DFT results

Calculations on Na<sub>4</sub>HCl<sub>3</sub> [#221] with PET-OMAD-S (machine-learned potential) (remark: doubtful: the cell and its end members may not have kept one structure) yield an E<sub>mix</sub> (ref. NaCl and NaH, both Fm-3m) of 38.05 meV per atom.

Calculations on Na<sub>2</sub>HCl [#123] with PBE (remark: doubtful: the cell and its end members may not have kept one structure) yield an E<sub>mix</sub> (ref. NaCl and NaH, both Fm-3m) of 69.34 meV per atom.